At the GGA-PBEsol level, monoclinic In₆SbPTe₄ (space group C2/m) shows a density of 6.886 g cm⁻³, an average nearest-neighbor distance ⟨dNN⟩ of 2.912 Å, an a-axis lattice constant of 22.15 Å, a length of lattice vector b of 4.224 Å, a c of 7.376 Å and a conventional-cell β of 109.1 °.
At the DFT-LDA level, orthorhombic Sr₂Mg₃O₅ (space group Immm) shows a mean high-frequency relative permittivity of 3.760 and a n_avg (long-wavelength limit, mean over directions) of 1.939.
At the HSE level, monoclinic Ti₂NbV₂Fe (space group C2/m) (-3% biaxial strain in the (100) plane) (remark: without LO-TO splitting) shows a maximum zone-center phonon frequency (no LO-TO splitting) of 412 cm⁻¹.
At the WC level, cubic Cs₂BaSrF₆ (space group Fm3̄m) shows a me* of 0.47 m_0.
At the r²SCAN+D3(BJ) level, PdNb2S4Se2 (space group C2/m) shows a frequency of the lowest Γ-point optical mode (negative values denote imaginary frequencies) of 78.81 cm⁻¹.
At the HSE06+BSE level, Sc2GeSnO6 (space group R3) shows a 589 nm refractive index with excitonic contributions included of 2.426.
According to GGA-PBEsol, TiNbW2N4 (space group Pmm2) has a Debye temperature from elastic constants of 664.4 K.
According to GGA-PBEsol, Nb₂CuC MAX phase has a formation energy from the elements of -0.25 eV/atom.